Simulation summary

PBEsol gives MgCdZn2TeS3 [Cm] a longitudinal wave velocity of the polycrystalline aggregate of 4.505 km s⁻¹, a polycrystalline shear wave velocity of 2.238 km s⁻¹ and a Debye temperature from elastic constants of 261.3 K.